DFT results

[r2SCAN+rVV10] pseudomorphic Mo on clean cubic TaN(100) (remark: this method missed its lab check on wetting; depends on the slab's thickness, as the crystal is unstable; includes a change of the substrate itself; a soft, vacancy-free slab, unlike the real crystal): ΔE per atom for adding monolayer 2 from unstrained bulk metal = -0.50 eV